Simulation summary

formula & space group & method & shear modulus [GPa] & Young's modulus [GPa] \\
\hline
ordered Sc2Te2.5Se0.5 & C2/m, No. 12 & r2SCAN & 28 & 68 \\